Simulation summary

| crystal | symmetry | system | theory | result |
|---|---|---|---|---|
| epsilon-MoO3 | - | +1.5% uniaxial strain along [001] | r2SCAN+rVV10 | longest distance from O to its first shell of neighbours 1.937 Å; mean transverse strain -0.152 % |
| HfSnSiGeO7 | P1 | -1.2% uniaxial strain along [001] | r2SCAN meta-GGA | longest distance from O to its first shell of neighbours 1.768 Å; mean transverse strain 0.313 % |
| Hf3CO2 | Immm | -2% biaxial strain in the (001) plane | r2SCAN meta-GGA | longest distance from O to its first shell of neighbours 2.433 Å; strain normal to the (001) plane 2.107 % |
| Mg2V2O7 | P-1 | -2% biaxial strain in the (010) plane | r2SCAN meta-GGA | longest distance from O to its first shell of neighbours 1.812 Å; strain normal to the (010) plane 1.527 % |